Simulation summary

## aqueous ligand exchange reaction [SnF₃(OH)₃]²⁻ + HF → [SnF₄(OH)₂]²⁻ + H₂O
LC-ωPBE-D3(BJ)/SMD//B3LYP-D4 with no outer waters results
remark: not checked against measurements, and ωB97M-V/SMD's mean absolute error on binding constants is 8.1 log units
base-10 logarithm of the equilibrium constant at 25 °C: 9.8